the Bethe-Salpeter equation (on r²SCAN's bands) run on KO2Y [P63/mmc], gap: G0W0 finished: BSE binding energy of the lowest singlet exciton = 0.843 eV, energy separation from S1 to the first bright excitonic state = 67 meV, energy of the first non-dark singlet exciton relative to the lowest singlet = 67 meV, total oscillator strength f_tot of the first bright exciton = 5.33 per nm³, oscillator strength of the first bright exciton along its strongest polarization direction = 8.0 per nm³, singlet–triplet exchange splitting of the lowest exciton = 167.0 meV
the Bethe-Salpeter equation (on r²SCAN's bands) run on F5Hg3OTa [P1] finished: BSE binding energy of the lowest singlet exciton = 0.628 eV, energy separation from S1 to the first bright excitonic state = 0.000 meV, energy of the first non-dark singlet exciton relative to the lowest singlet = 0.000 meV, total oscillator strength f_tot of the first bright exciton = 6.67 per nm³, oscillator strength of the first bright exciton along its strongest polarization direction = 20.0 per nm³, singlet–triplet exchange splitting of the lowest exciton = 459.7 meV